When Mg$_{4}$Sn$_{5}$ in I4/mmm is calculated with r2SCAN meta-GGA, the states at the Fermi level per eV per atom of its element (Sn 5s) is 0.074 and the states at the Fermi level per eV per atom of its element (Sn 5p) is 0.52.
When CaMg2Ag3 in P4/mmm is calculated with r2SCAN meta-GGA, the states at the Fermi level per eV per atom of its element (Ca 3d) is 0.57 and the states at the Fermi level per eV per atom of its element (Ag 4d) is 0.027.
When La$_{2}$Rh$_{4}$InGe$_{3}$ in P$\bar{4}$m2 is calculated with r2SCAN meta-GGA, the states at the Fermi level per eV per atom of its element (La 5d) is 0.82, the states at the Fermi level per eV per atom of its element (La 4f) is 0.10, the states at the Fermi level per eV per atom of its element (Rh 4d) is 0.54, the states at the Fermi level per eV per atom of its element (In 5s) is 0.058, the states at the Fermi level per eV per atom of its element (In 5p) is 0.54 and the states at the Fermi level per eV per atom of its element (Ge 4s) is 0.056.
When FePdAu in Cmcm is calculated with r2SCAN meta-GGA, the states at the Fermi level per eV per atom of its element (Fe 3d) is 1.10, the states at the Fermi level per eV per atom of its element (Pd 4d) is 0.30 and the states at the Fermi level per eV per atom of its element (Au 5d) is 0.16.
We ran r2SCAN meta-GGA on Ti$_{4}$SnP$_{2}$S in P$\bar{6}$m2 and found that its states at the Fermi level per eV per atom of its element (Ti 3d) is 1.09, its states at the Fermi level per eV per atom of its element (Sn 5s) is 0.021, its states at the Fermi level per eV per atom of its element (Sn 5p) is 0.47, its states at the Fermi level per eV per atom of its element (P 3p) is 0.057 and its states at the Fermi level per eV per atom of its element (S 3p) is 0.057.
We ran r2SCAN meta-GGA on Mg$_{8}$Rh in I4/mmm and found that its states at the Fermi level per eV per atom of its element (Rh 4d) is 0.50.
When Rh$_{2}$In$_{2}$Sn in P4/mbm is calculated with r2SCAN meta-GGA, the states at the Fermi level per eV per atom of its element (Rh 4d) is 0.50, the states at the Fermi level per eV per atom of its element (In 5s) is 0.036, the states at the Fermi level per eV per atom of its element (In 5p) is 0.23, the states at the Fermi level per eV per atom of its element (Sn 5s) is 0.049 and the states at the Fermi level per eV per atom of its element (Sn 5p) is 0.38.
We ran r2SCAN meta-GGA on YPd$_{2}$In$_{2}$ in P4/nmm and found that its states at the Fermi level per eV per atom of its element (Y 4d) is 0.87, its states at the Fermi level per eV per atom of its element (Pd 4d) is 0.21, its states at the Fermi level per eV per atom of its element (In 5s) is 0.046 and its states at the Fermi level per eV per atom of its element (In 5p) is 0.52.
We ran r2SCAN meta-GGA on Mg$_{2}$RhIn in P4/mmm and found that its states at the Fermi level per eV per atom of its element (Rh 4d) is 0.40, its states at the Fermi level per eV per atom of its element (In 5s) is 0.091 and its states at the Fermi level per eV per atom of its element (In 5p) is 0.43.
When Ti$_{4}$NbN$_{5}$ in C2/m is calculated with r2SCAN meta-GGA, the states at the Fermi level per eV per atom of its element (Ti 3d) is 0.70, the states at the Fermi level per eV per atom of its element (Nb 4d) is 0.67 and the states at the Fermi level per eV per atom of its element (N 2p) is 0.11.
We ran r2SCAN meta-GGA on ErPdZn in P-62m and found that its states at the Fermi level per eV per atom of its element (Er 5d) is 1.11, its states at the Fermi level per eV per atom of its element (Pd 4d) is 0.15 and its states at the Fermi level per eV per atom of its element (Zn 3d) is 0.008.
When cubic AuNi4Er in #216 is calculated with r2SCAN meta-GGA, the states at the Fermi level per eV per atom of its element (Er 5d) is 0.46, the states at the Fermi level per eV per atom of its element (Ni 3d) is 0.99 and the states at the Fermi level per eV per atom of its element (Au 5d) is 0.087.
We ran r2SCAN meta-GGA on C15 Laves phase CeMg$_{2}$ and found that its states at the Fermi level per eV per atom of its element (Ce 5d) is 1.46 and its states at the Fermi level per eV per atom of its element (Ce 4f) is 0.56.
When Ca$_{2}$Co$_{7}$ in R$\bar{3}$m is calculated with r2SCAN meta-GGA, the states at the Fermi level per eV per atom of its element (Ca 3d) is 0.18 and the states at the Fermi level per eV per atom of its element (Co 3d) is 0.47.
We ran r2SCAN meta-GGA on ZrNb$_{3}$Zn$_{8}$ in P3m1 and found that its states at the Fermi level per eV per atom of its element (Zr 4d) is 1.12, its states at the Fermi level per eV per atom of its element (Nb 4d) is 1.05 and its states at the Fermi level per eV per atom of its element (Zn 3d) is 0.014.
When La$_{2}$Ir$_{3}$AgGe$_{4}$ in P$\bar{4}$m2 is calculated with r2SCAN meta-GGA, the states at the Fermi level per eV per atom of its element (La 5d) is 0.59, the states at the Fermi level per eV per atom of its element (La 4f) is 0.068, the states at the Fermi level per eV per atom of its element (Ir 5d) is 0.48, the states at the Fermi level per eV per atom of its element (Ag 4d) is 0.083, the states at the Fermi level per eV per atom of its element (Ge 4s) is 0.021 and the states at the Fermi level per eV per atom of its element (Ge 4p) is 0.36.
When hexagonal Bi5Ti3K in #191 is calculated with r2SCAN+rVV10, the states at the Fermi level per eV per atom of its element (Ti 3d) is 0.89, the states at the Fermi level per eV per atom of its element (Bi 6s) is 0.014 and the states at the Fermi level per eV per atom of its element (Bi 6p) is 0.30.
We ran r2SCAN meta-GGA on La$_{3}$ZnGa$_{2}$ in P$\bar{3}$m1 and found that its states at the Fermi level per eV per atom of its element (La 5d) is 1.08, its states at the Fermi level per eV per atom of its element (La 4f) is 0.11, its states at the Fermi level per eV per atom of its element (Zn 3d) is 0.013, its states at the Fermi level per eV per atom of its element (Ga 4s) is 0.034 and its states at the Fermi level per eV per atom of its element (Ga 4p) is 0.46.
We ran r2SCAN meta-GGA on YCu$_{2}$AgP$_{2}$ in P$\bar{3}$m1 and found that its states at the Fermi level per eV per atom of its element (Y 4d) is 0.14, its states at the Fermi level per eV per atom of its element (Cu 3d) is 0.041, its states at the Fermi level per eV per atom of its element (Ag 4d) is 0.013 and its states at the Fermi level per eV per atom of its element (P 3p) is 0.099.
We ran r2SCAN meta-GGA on Rh$_{2}$InP in Pmmn and found that its states at the Fermi level per eV per atom of its element (Rh 4d) is 0.29, its states at the Fermi level per eV per atom of its element (In 5s) is 0.045, its states at the Fermi level per eV per atom of its element (In 5p) is 0.20 and its states at the Fermi level per eV per atom of its element (P 3p) is 0.19.
We ran r2SCAN meta-GGA on V$_{2}$NiPt$_{3}$ in Pmm2 and found that its states at the Fermi level per eV per atom of its element (V 3d) is 1.03, its states at the Fermi level per eV per atom of its element (Ni 3d) is 0.59 and its states at the Fermi level per eV per atom of its element (Pt 5d) is 0.27.
When La$_{6}$Sb$_{2}$TeSe$_{3}$ in C2/m is calculated with r2SCAN+rVV10, the states at the Fermi level per eV per atom of its element (Se 4p) is 0.046.
We ran r2SCAN meta-GGA on CaRh$_{6}$Bi$_{4}$ in P$\bar{6}$m2 and found that its states at the Fermi level per eV per atom of its element (Ca 3d) is 0.20, its states at the Fermi level per eV per atom of its element (Rh 4d) is 0.63, its states at the Fermi level per eV per atom of its element (Bi 6s) is 0.023 and its states at the Fermi level per eV per atom of its element (Bi 6p) is 0.29.
We ran r2SCAN meta-GGA on ScPt2Si in Cmcm and found that its states at the Fermi level per eV per atom of its element (Sc 3d) is 0.31, its states at the Fermi level per eV per atom of its element (Pt 5d) is 0.12 and its states at the Fermi level per eV per atom of its element (Si 3p) is 0.26.
When LaNi$_{2}$Ga$_{3}$ in Cmcm is calculated with r2SCAN meta-GGA, the states at the Fermi level per eV per atom of its element (La 5d) is 0.69, the states at the Fermi level per eV per atom of its element (La 4f) is 0.073, the states at the Fermi level per eV per atom of its element (Ni 3d) is 0.57, the states at the Fermi level per eV per atom of its element (Ga 4s) is 0.017 and the states at the Fermi level per eV per atom of its element (Ga 4p) is 0.23.
When Pd15AuSn4 in P4/mmm is calculated with r2SCAN meta-GGA, the states at the Fermi level per eV per atom of its element (Pd 4d) is 0.63, the states at the Fermi level per eV per atom of its element (Au 5d) is 0.45, the states at the Fermi level per eV per atom of its element (Sn 5s) is 0.11 and the states at the Fermi level per eV per atom of its element (Sn 5p) is 0.26.
When Y$_{4}$PtAsSe$_{2}$ in P2/m is calculated with r2SCAN meta-GGA, the states at the Fermi level per eV per atom of its element (Y 4d) is 0.92, the states at the Fermi level per eV per atom of its element (Pt 5d) is 0.15, the states at the Fermi level per eV per atom of its element (As 4s) is 0.006, the states at the Fermi level per eV per atom of its element (As 4p) is 0.10 and the states at the Fermi level per eV per atom of its element (Se 4p) is 0.068.
When TiPt$_{6}$Zn$_{5}$ in C2/m is calculated with r2SCAN meta-GGA, the states at the Fermi level per eV per atom of its element (Ti 3d) is 0.74, the states at the Fermi level per eV per atom of its element (Pt 5d) is 0.13 and the states at the Fermi level per eV per atom of its element (Zn 3d) is 0.008.
We ran r2SCAN meta-GGA on Ni9Ge2As in P4/mmm and found that its states at the Fermi level per eV per atom of its element (Ni 3d) is 0.41, its states at the Fermi level per eV per atom of its element (Ge 4s) is 0.005, its states at the Fermi level per eV per atom of its element (Ge 4p) is 0.14, its states at the Fermi level per eV per atom of its element (As 4s) is 0.013 and its states at the Fermi level per eV per atom of its element (As 4p) is 0.33.
We ran r2SCAN meta-GGA on Y4P3Te in P63/mmc and found that its states at the Fermi level per eV per atom of its element (Y 4d) is 0.31, its states at the Fermi level per eV per atom of its element (P 3p) is 0.039, its states at the Fermi level per eV per atom of its element (Te 5s) is 0.003 and its states at the Fermi level per eV per atom of its element (Te 5p) is 0.027.
We ran r2SCAN meta-GGA on AlRhO2 in P63/mmc and found that its states at the Fermi level per eV per atom of its element (Al 3p) is 0.007, its states at the Fermi level per eV per atom of its element (Rh 4d) is 1.59 and its states at the Fermi level per eV per atom of its element (O 2p) is 0.082.
We ran r2SCAN meta-GGA on NbAu$_{3}$ in P4/mmm and found that its states at the Fermi level per eV per atom of its element (Nb 4d) is 1.20 and its states at the Fermi level per eV per atom of its element (Au 5d) is 0.12.